Computed values

r²SCAN ΔSCF on r²SCAN+rVV10 geometries run on clean W(110), surface W atom (bonded to H and 10 W; level with the adsorbate-free surface's top heavy atom) beside intact adsorbed acetone, at a coverage of 0.88/nm² (remark: its lab check passed, but had no case like this) finished: Fermi-referenced W 4f7/2 XPS binding energy calibrated to a single measured peak = 31.15 eV, W 4f7/2 chemical shift referenced to the substrate's own W 4f7/2 line = -0.24 eV, initial-state contribution to the substrate-referenced tungsten 4f7/2 binding-energy shift = -0.06 eV, final-state term of ΔEB(W 4f7/2) relative to the substrate peak = -0.18 eV
RPBE//rev-vdW-DF2 run on CHC(ads) on O-precovered Mo(110) with an O areal density of 14.3 × 10^14 cm⁻², lateral cell area: 1.12 nm² (remark: the same calculation in rev-vdW-DF2 missed its lab check on clean surfaces; the surface itself rearranges; the layer rearranges into a higher form than its reference, and a lower one may exist; the search may have missed a lower arrangement of the layer) finished: ΔE_form (ref. CH₄(g) and H₂(g)) = 6.70 eV, shift in adsorption energy vs. the clean surface (positive if weaker) = 4.99 eV
HSE06 (relaxed in HSE06) + transition-state theory with r²SCAN prefactors run on O-vacancy defect in a-In-Ga-Zn-O of metal composition In:Ga:Zn = 5:1:3 (atomic), structure 5, 168 atoms per cell (remark: a learned potential made the glass; not checked against measurements) finished: effective activation energy of defect diffusion, charge state +2, 100 to 400 °C = 1.44 eV, lg(D0 / cm² s⁻¹), charge state +2, Arrhenius fit over 100–400 °C = -0.9
r²SCAN+rVV10 run on OH adsorbed on hydroxylated monoclinic HfO2(001), with 7.6 bridging OH per nm², not dissociated, surface concentration 0.95E14 cm-2 finished: surface deformation energy = 0.56 eV, adsorbate contribution to the deformation energy = 0.01 eV, E_int between the deformed adsorbate and surface = -2.10 eV, nonlocal dispersion contribution to the adsorption energy = -0.13 eV, change in zero-point vibrational energy on adsorption = 0.13 eV, highest harmonic wavenumber of the adsorbate = 3797 cm^-1
DFT (r2SCAN) run on alpha-quartz silica, C_{Si}-C_{O}, charge 0, atom: C with 1 C at 1.36 Å, 1 O at 1.40 Å and 1 Si at 1.88 Å, part of the defect finished: ground-state Bader charge of C = 0.02 e
ωB97M-V/SMD//B3LYP-D4 run on the second transition state in the aqueous cleavage of the B-O bond of B(OH)2-OB(OH)2 (a cluster model of B2O3) by water, 3 further explicit waters, in pure water, associative path; at this point: H transfer finished: Wiberg bond order between the central B and the leaving O = 0.72, IAO charge on the central B atom = 0.91 e, leaving O atom charge (IAO) = -0.75 e
PBEsol ΔSCF on r²SCAN+rVV10 geometries run on H-covered Ru(0001) (θ = 1 ML, fcc sites), surface Ru atom (bonded to 2 H and 9 Ru, and to O of the adsorbate; 0.1 Å above the adsorbate-free surface's top heavy atom; one of 3 alike) beside reacted O3 (split into H2O2 (with H2 from the slab, on Ru) and O (on Ru)), at a coverage of 0.99/nm² (remark: other products may be lower) finished: Fermi-referenced Ru 3d5/2 XPS binding energy calibrated to a single measured peak = 280.01 eV, Ru 3d5/2 chemical shift referenced to the substrate's own Ru 3d5/2 line = 0.02 eV
LDA on r²SCAN+rVV10 geometries run on Pca2_1 ZrO₂ (001) slab in vacuum (6 cation layers), polar c axis, +1.5% in-plane biaxial strain, 1 OH⁻ on the P+ face and 1 H⁺ on the P− face per 27 Å² (remark: not checked against measurements; rough, as the bare film leaves this phase) finished: E_ads per charge pair put on the faces of the bare film by taking up H₂O (negative if favourable) = -0.993 eV